First-principles data

monoclinic C<sub>8</sub>H<sub>6</sub>N<sub>2</sub>S<sub>6</sub> (P2<sub>1</sub>/c) (at 1.5 GPa) was studied in rVV10 (remark: without LO-TO splitting), where its highest optical phonon frequency at Γ equals 3089 1/cm.
Within PBEsol, Ru2Co3Ga (Cmmm) (on the lattice of Fe2Co3Ga) is found to have a mean distance to the closest neighbouring atom of 2.386 Å and an average Ru-site bond length (8 nearest neighbors) of 2.496 Å.
Within PET-MAD-S 1.6 (machine-learned potential), trigonal MgCd<sub>3</sub>SSe<sub>3</sub> (P3m1) is found to have a wavenumber of the lowest-lying optical phonon at the Brillouin zone centre (negative if imaginary) of 31.16 1/cm.
Within PBEsol, Mg2Y3Ga (P-3m1) is found to have an incompressibility of 52 GPa.
SiS2 (P6322) was studied in r²SCAN, where its electron effective mass equals 0.46 m_0.
Within MACE-MPA-0 (machine-learned potential), tetragonal Al<sub>5</sub>Ni<sub>4</sub>Ta (P4/mmm) (+1.5% biaxial strain in the (001) plane, other dimensions held) is found to have a strain energy per atom of 6.481 meV per atom and an average in-plane stress (tensile positive) of 5.192 GPa.
tetragonal WSbBi (I4/mmm) (-0.8% uniaxial strain along [001]) was studied in r2SCAN+rVV10, where its DOS within ~0.2 eV of E<sub>F</sub> equals 0.423 states/eV per atom, its strain energy per atom equals 0.418 meV per atom and its uniaxial normal stress (compression negative) equals -0.427 GPa.
Within WC, Fe3Al (Fm-3m) (-2% biaxial strain in the (111) plane) is found to have a magnetic moment of 1.45 Bohr magnetons per atom. In the lab, unstrained Fe3Al (Fm-3m) shows a saturation moment per atom of 1.3 μB.